Computed values

[GGA-PBE] Mn2LaGe2 (I4/mmm, #139), (101) slab, 7.6 Å film: total magnetic moment per atom = 1.05 μB per atom
[GGA-PBEsol] PbBr2 (P63mc), sheet, 1 layer: E_vac − E_VBM = 6.77 eV
[r2SCAN+rVV10] ZnHgCdSe3 (Imm2, #44), neutral Zn-site vacancy, 30-atom cell: calculated widest band gap in the vicinity of the Fermi level = 0.707 eV, calculated energy of the lowest unoccupied state relative to the highest occupied state = 0.000 eV
[GGA-PBE] SnMg2Li (Cm, #8) (remark: doubtful: it includes the strain energy of another functional's geometry): E_f = -0.12 eV atom⁻¹
[GGA-PBEsol] ZrCo2 (Fd-3m), Al substituting for Co, 1 in 16: substitutional energy = -0.56 eV
[GGA-PBEsol] AlGa4As5 (I-4, #82), (100) slab, 9.0 Å film: E_vac − E_VBM = 4.88 eV
[GGA-PBEsol] full-Heusler Ni2MnSb, (110) slab, 6.3 Å film: electron work function = 4.55 eV
[HSE06@PBE] GeSb2Se2Te2, 2D slab (remark: doubtful): EA = 5.15 eV